First-principles data

MACE-MPA-0 (machine-learned potential) run on KLaZr₂O₆ (space group I4̄2m, #121) (remark: without LO-TO splitting) finished: ω_max(Γ) = 724 1/cm
WC run on Zr₂Ti₄NbN₇ (space group R3̄m, #166), +1.5% biaxial strain parallel to (0001), zero out-of-plane strain finished: density of states within about 0.4 eV of the Fermi energy = 0.422 states/eV per atom